Simulation summary

With DFT-HSE06, we obtain for Pd5AuSn3 (space group P63/mcm) a calculated E_gap of 0.00 eV. With DFT-PBEsol, we obtain for In3GaAl2Sb5P (space group Cm) (on the lattice of In3GaAl2As5P) (remark: doubtful: this method may have relaxed the cell to another structure than the given one) an energy at which optical absorption first reaches 10 per micrometre of 1.859 eV, a reflectivity at 589 nm of 45.71 %, a real refractive index (589 nm) of 4.977, a 589 nm extinction coefficient of 0.973, a real refractive index (193 nm) of 0.899 and a 193 nm extinction coefficient of 2.531. Calculations on Y5O (space group R-3m) with SevenNet-l3i5 (machine-learned potential) yield a mean atomic volume of 27.1 A^3/atom. Calculations on ordered Zr₀.₅Ti₀.₅Te₂ (space group P2/m, monoclinic) with DFT (LDA) (remark: doubtful) yield a density of states within about 0.2 eV of the Fermi energy of 0.353 states/eV per atom. Calculations on a 2D form of GeSeTe (biaxial in-plane strain ε = +0.5%) with DFT-HSE06 yield a density of states within about 0.2 eV of the Fermi energy of 0.319 states/eV per atom, an E(ε) − E(0) of 0.003 meV atom⁻¹ and a mean in-plane 2D stress (positive = tensile) of 0.129 N/m. With DFT-r2SCAN, we obtain for YB6 (space group Pm-3m) (+2% uniaxial strain along [111]) a density of states within about 0.2 eV of the Fermi energy of 0.117 states/eV per atom, an E(ε) − E(0) of 1.289 meV atom⁻¹ and a uniaxial stress σ (positive in tension) of 2.044 GPa. With DFT-PBEsol, we obtain for EuCuAs (space group I4₁md, tetragonal) a cell length a of 4.106 Å, a unit-cell edge length c of 14.29 Å, a crystal density of 8.008 g/cc, an average distance from each atom to its closest neighbor of 2.627 Å and a smallest separation between any copper atom and another atom of 2.373 Å. Calculations on CrTi₂HfN₄ (space group R3m, rhombohedral) with DFT-PBEsol yield a crystal density of 8.258 g/cc, an average distance from each atom to its closest neighbor of 2.109 Å, a cell length a of 3.043 Å, a unit-cell edge length c of 28.75 Å and an average Hf-site bond length (6 nearest neighbors) of 2.187 Å.